Calculated properties

With RPBE ΔSCF on r2SCAN+rVV10 geometries, we obtain for a surface Ta atom (bonded to 5 N, and to N of the adsorbate; 0.5 Å below the adsorbate-free surface's top heavy atom) beside intact adsorbed pyridine on adsorbate-free cubic-phase TaN(100) with structural distortion (surface concentration Γ = 0.65 nm⁻²) (remark: its lab check passed, but had no case like this; the thin slab distorts; the surface is metastable, as it has a lower form; the slab is probably too thin, so it may be 0.4 eV off) a Ta 4f7/2 core-level shift with respect to the substrate line of -0.05 eV. Calculations on LaRe2Si2 (Imma) (r2SCAN structure, axes a < b < c) with HSE06 yield a Fermi velocity averaged over the Fermi surface of 5.06 ×10⁵ m/s. With harmonic transition-state theory on rev-vdW-DF2, we obtain for Cp(ads) + O(ads) → cyclo[CCHCHCHCH](ads) + OH(ads) on the W(110) surface (remark: this method missed its lab check on barriers) a base-10 logarithm of the per-site forward rate constant in s⁻¹ at 200 °C and unit coverages of -1.2, a base-10 logarithm of the per-site forward rate constant in s⁻¹ at 300 °C and unit coverages of 1.3, a base-10 logarithm of the per-site forward rate constant in s⁻¹ at 400 °C and unit coverages of 3.1 and a log10(k_rev/s⁻¹) at 300 °C, per site at unit coverages of 10.0. With r2SCAN, we obtain for Ta at the Σ9 (114)[1-10] symmetric tilt boundary in body-centred cubic Mo (solute coverage of 1.19 nm⁻²) (remark: this method missed its lab check) an energy change on moving the solute from its most stable bulk Mo site to the most stable segregation site (negative if bound) of -0.40 eV. With transition-state theory on r2SCAN+rVV10, we obtain for tricarbonyl(trimethylenemethane)ruthenium adsorbed on a full inhibitor layer of acetic acid (bound by AcOH + OH* → C2H3O2* + H2O; 4.1 per nm²), less one molecule per cell, on amorphous TiO2 with 4.1 OH per nm² (1.46 nm² cell, gas at 10 Pa) (remark: not checked against measurements; one patch of a glass that a learned potential made; with estimated vibrations) a log10 θ_mol,eq (fractional, non-reactive) at 250 °C of -6.8. With r2SCAN+rVV10, we obtain for the reaction O-SiH2(NEt2)* + NH3 → O-SiH2(NH2)* + HNEt2 (co-reactant's ligand exchange; following O-H* + SiH2(NEt2)2 → O-SiH2(NEt2)* + HNEt2; the grafted Si is bonded to one O of the surface) on alpha-cristobalite SiO2 (101) surface, single silanol coverage 4.9 /nm² (1.63 nm² surface cell) (remark: not checked against measurements) an E_ads before reaction (negative = bound) of -0.57 eV, an energy of reaction between isolated reactants and isolated products of 0.10 eV, a reaction energy from separated reactants to separated products, best site found of 0.00 eV, a reaction energy ΔE, separated reactants → adsorbed products (before desorption) of -0.40 eV and a desorption energy E_des (gaseous product) of 0.50 eV. With DD-r2SCAN, we obtain for Sb(Ga) in InGaZnO4 (P2/m) (no cation disorder, net spin moment per supercell 0 μB in charge state +2 and 1 μB in charge state +1) (remark: one charge is never the lowest (negative U); such values missed their lab check) a ΔE_rel at q = +2, initial geometry q = +1 of 1.52 eV, a Huang–Rhys factor in charge state +2, starting from the geometry of charge state +1 of 47, an effective phonon energy ħΩ in charge state +2, along the +2/+1 configuration coordinate of 29 meV, an effective phonon energy ħΩ in charge state +1, along the +2/+1 configuration coordinate of 26 meV and an emission FWHM at 0 K for hole capture in charge state +1 of 0.55 eV. With r2SCAN-D4//ωB97X-D3(BJ), we obtain for the reaction VO2(OH)(g) + e⁻ → VO2(g) + OH⁺(g) + 2e⁻ (remark: not checked against measurements) a minimum energy thermochemically required for the reaction at 0 K of 17.73 eV.